r²SCAN+rVV10 shifted to the HSE06 gap predicts that Tl5AsS4Cl2 (space group Amm2, No. 38) has a calculated absorption onset relative to the band gap of 0.23 eV, an energy at which direct absorption first reaches 10 per micrometre of 2.48 eV, a direct absorption coefficient at 589 nm of 0.18 per μm and an ideal PCE at 0.5 μm absorber thickness (direct transitions only) of 17.2 %.